compound  symmetry  system  method  remark  result
β-Si3N4(0001) with 6.0 NH2 and 6.0 NH per nm²  -  band of the symmetric N-H stretch of weakly hydrogen-bonded NH2 bonded to Hf and Si (the lower in wavenumber of 2 such; one mode per cell) at the reacting site before the step N-HfCl(NH2)2* + NH3 → N-Hf(NH2)3* + HCl (earlier: HfCl4 binds at N-H and loses Cl as HCl, then NH3 replaces the grafted group's Cl with NH2, releasing HCl (twice)), 1.5 nm² cell  GGA-PBEsol  not checked against measurements  infrared intensity (per cell, field normal to the surface) 32 km/mol
ZrI adsorbed on Al-terminated D023-ZrAl3(110)  -  -  RPBE//rev-vdW-DF2  the same calculation in rev-vdW-DF2 missed its lab check  formation energy (against Zr(s), HI(g) and H2(g)) -2.01 eV
SiO2 on Si0.75Ge0.25(110) biaxially strained to the Si lattice constant  -  Si dangling bond (backed by two Si and one Ge) with added F (charge 0; 0.3 Å into the Si0.75Ge0.25 from the interface; nearest its centre are F at 0.8 Å, Si at 0.8 Å and Si at 2.6 Å) in a stack  PBEsol on HSE06 geometries  atoms' shifts narrowly missed their lab check; one small model of the interface  initial-state O 1s binding-energy shift caused by the defect (mean over 3 atoms 3.3 Å from the defect's centre, the lower in value of 2 sorts there) -0.07 eV; initial-state O 1s binding-energy shift caused by the defect (one atom 3.3 Å from the defect's centre, the higher in value of 2 sorts there) 0.01 eV; initial-state Si 2p binding-energy shift caused by the defect (one atom 3.3 Å from the defect's centre) -0.02 eV; initial-state Si 2p binding-energy shift caused by the defect (one atom 3.4 Å from the defect's centre) -0.03 eV; initial-state Si 2p binding-energy shift caused by the defect (mean over 2 atoms 3.7 Å from the defect's centre) -0.04 eV; initial-state Si 2p binding-energy shift caused by the defect (one atom 3.8 Å from the defect's centre) -0.01 eV
cubic boron nitride  -  substitutional S on the N site adjacent to an interstitial H atom, charge 0, C3v symmetry, atom: the defect's H, with 1 B as neighbours  r²SCAN  -  single-atom (Einstein) wavenumber (stiffest axis, with all other atoms held) 2857 cm-1; single-atom (Einstein) wavenumber (middle axis, with all other atoms held) 1865 cm-1; single-atom (Einstein) wavenumber (softest axis, with all other atoms held) 1858 cm-1
gas-phase reaction W(CH3)5(NH2) + NH3 → W(CH3)4(NH2)2 + CH4  -  -  ωB97X-D3(BJ)  -  activation entropy at 298 K and 1 bar (from separated reactants, singlet path) -182.0 J/(mol K); zero-point contribution to the activation enthalpy (from separated reactants, singlet path) 5.8 kJ/mol
the reaction Ru(acac)2(CO)2* → Ru(acac)2(CO)* + CO* on Al-terminated RuAl(100) precovered with 1.9 acac per nm²  -  1.61 nm² cell, acac: acetylacetonate  harmonic transition-state theory on optB88-vdW//rev-vdW-DF2  the same calculation in rev-vdW-DF2 missed its lab check on clean surfaces' barriers; an adsorbed state may be short-lived; may be too fast, as any rise to the separated fragments isn't counted  log10 of the forward rate constant in s⁻¹ (200 °C) -0.4; log10 of the forward rate constant in s⁻¹ (300 °C) 1.8; log10 of the forward rate constant in s⁻¹ (400 °C) 3.5
tetragonal germania  -  substitutional N on the O site adjacent to substitutional Si on the Ge site, charge 0, spin 1/2, about C2v symmetry, nucleus: N with 1 Si at 1.89 Å and 2 Ge at 1.93 Å, part of the defect and with the most spin  HSE06  -  isotropic ¹⁴N hyperfine coupling a 33.9 MHz; axial ¹⁴N hyperfine coupling b (A∥ = a + 2b) 42.2 MHz; quadrupole coupling eQVzz/h of ¹⁴N 3.91 MHz; field-gradient asymmetry η 0.04; net spin on the atom (in its Voronoi cell) 0.894 electrons; net s spin on the atom (in its PAW sphere) 0.024 electrons
amorphous In-Ga-O with In:Ga = 1:1  -  Ga atom (bonded to 5 O at 1.89 to 2.04 Å), melt-quench model no. 7, without defects  LAK on r2SCAN geometries  such values missed their lab check; a learned potential made the glass  quadrupole coupling C_Q of ⁷¹Ga 11.6 MHz
MgZn7Se8  F-43m  substitutional C on the Mg site, atomically ordered alloy  HSE06  -  zero phonon line (electron capture at charge +2) 1.51 eV; relaxation energy (electron capture at charge +2) 0.74 eV; mean phonon energy (electron capture at charge +2) 18 meV; lower bound on the Huang Rhys factor (electron capture at charge +2) 40.9; classical barrier to nonradiative capture (electron capture at charge +2) 0.20 eV; emission peak if radiative (electron capture at charge +2) 0.77 eV
bare buckled-dimer Ge(100)-p(2×2) surface  -  band of the torsion of CH3 bonded to N (4 modes per cell) at the reacting site after the step Hf(NEtMe)4 → Hf(NEtMe)3* + NEtMe*, 1.3 nm² supercell  GGA-PBEsol  another conformer than in r2SCAN+rVV10; the product may have lower forms  harmonic wavenumber (intensity-weighted mean) 307 cm-1
zinc blende AlN with Be on 25% of the cation sites and Si on 25% of the cation sites  -  stress-free, one quasi-random Al24Be12Si12N48 cell  r2SCAN+rVV10  -  effective coordination number of N 3.8; mean bond length of N 1.815 Å
Si-C scission of SiF3-CH2F by HF2⁻ in water, modelling a low-k film before or after plasma exposure  -  3 extra explicit H2O, [etchant] = 1 M, associative pathway  ωB97M-V/SMD//B3LYP-D4  this method missed its lab check; the change with temperature is unreliable  Gibbs energy barrier at 80 °C (largest rise from the reactants or any minimum reached first) 96.5 kJ/mol; log10 of the Eyring rate per bond in s⁻¹ (80 °C, 1 mol/L of etchant) -1.4
gas-phase dissociation Sn(OH)(iPr-amd) → Sn(iPr-amd) + OH  -  iPr-amd: N,N'-diisopropylacetamidinato  PBE0-D3(BJ)//ωB97X-D3(BJ)  not checked against measurements  bond dissociation energy at 0 K 3.77 eV
gaseous NbF5(OMe2)  -  name: (dimethyl ether)pentafluoroniobium  binary-encounter-Bethe (BEB) theory on Hartree-Fock orbitals with an ωB97M-V threshold  not checked against measurements  total electron-impact ionization cross section at 100 eV 14.0 Å²; total electron-impact ionization cross section at 200 eV 12.7 Å²; total electron-impact ionization cross section at 500 eV 8.32 Å²; total electron-impact ionization cross section at 1000 eV 5.27 Å²
rutile stannic oxide  P42/mnm  substitutional Al on the Sn site adjacent to substitutional Al on the Sn site, charge 0, spin 1, about C1 symmetry, nucleus: Sn with 6 O at 2.02 to 2.23 Å, 3.74 Å from the atom with the most spin  r2SCAN on HSE06 geometries  -  net spin on the atom (in its Voronoi cell) -0.007 electrons
ZB gallium(III) arsenide  -  substitutional Se on the As site adjacent to the Ga vacancy, ground-state configuration in each charge state  HSE06  -  lowest principal value of the elastic dipole (positive if it expands the crystal) (charge -1, Fermi level at the valence band top) -8.9 eV; middle principal value of the elastic dipole (positive if it expands the crystal) (charge -1, Fermi level at the valence band top) -3.7 eV; highest principal value of the elastic dipole (positive if it expands the crystal) (charge -1, Fermi level at the valence band top) -2.4 eV